Calculations on Si3Ge (P-4m2) with Tl on 3.12% of the Ge sites (3.8×10²⁰ cm⁻³) (ordered alloy, periodic array of neutral dopants, at the undoped r2SCAN lattice, no spin-orbit coupling) with LAK on r2SCAN geometries (remark: not checked against measurements; the mass is rough, as the band is strongly mixed) yield a zone-folding-corrected Fermi velocity ratio vF(doped)/vF(undoped band) of 0.88.